Calculated properties

r²SCAN run on a-InGaZnO4 (low density, 5.53 g/cc), O atom (bonded to 2 Ga and 1 Zn at 1.82 to 2.03 Å) (the lower in coupling of 2 such), defect-free, quenched sample 8 (remark: such values missed their lab check; a learned potential made the glass) finished: oxygen-17 quadrupolar coupling C_Q = 5.09 MHz, electric-field-gradient (EFG) asymmetry η = 0.45